First-principles data

Crystal; Space group; Case; Functional; d(Ti–N) of the most stretched bond at tensile strain ε = 12.5% [angstrom]; d(Ti–N) of the most stretched bond at tensile strain ε = 15% [angstrom]; d(Ti–N) of the most stretched bond at tensile strain ε = 17.5% [angstrom]; d(Ti–N) of the most stretched bond at tensile strain ε = 20% [angstrom]
N1 Ti1; Fm-3m; ordered alloy formed by replacing 1 out of every 8 N atoms with Si, neutral Ti8N7Si cell of symmetry Fm-3m, in tension along [100], other stresses relaxed; r²SCAN; 2.330; 2.424; 2.537; 2.691